DFT results

Q: What does ωB97X-D3(BJ) give for the gas-phase addition step Mo((CH₃)₃CN)2(N(CH₃)₂)2 + N₂H₄ → Mo((CH₃)₃CNH)((CH₃)₃CN)(N(CH₃)₂)2(NH₂NH)?
A: The Hirshfeld stockholder charge of the first reactant's molybdenum atom is 0.76 e, the reacting H-N bond distance in reactant 2 is 1.02 angstrom and the second-reactant Mayer bond order for the H–N bond that undergoes reaction is 0.99.

Task: estimate the ωB97X-D3(BJ) result for the gas-phase reaction Mo(cyclo[CH2CHCHCHCHCHCH])(CO)2 + Si(CH3)(OSiH3)3 → Mo(cyclo[CH2CHCHCHCHCHCH])(Si(OSiH3)3)(CH3)(CO)2 (second reactant: a molecular model of a methyl; surface modeled: a low-k organosilicate).
Answer: Hirshfeld stockholder charge of the first reactant's molybdenum atom 0.37 e, reacting Si-C bond distance in reactant 2 1.84 angstrom, second-reactant Mayer bond order for the Si–C bond that undergoes reaction 1.22 and Si Hirshfeld charge (reaction site, second reactant) 0.57 e